With r2SCAN+rVV10, we obtain for the ligand transfer O* + SOCl2 → O-SOCl* + Cl*, which hands Cl to a top Hf atom (originally bonded to 6 O) on m-HfO2(-111), clean surface (1.31 nm² surface cell) (remark: the saddle covers only a later part of the step) a Cl-Hf distance at the transition state (a bond that the reaction forms) of 2.55 Å, a S-O distance at the transition state (a bond that the reaction forms) of 1.65 Å, a S-Cl distance at the transition state (a bond that the reaction breaks) of 2.59 Å and a lower bound on the transition state's imaginary frequency of 133 cm-1.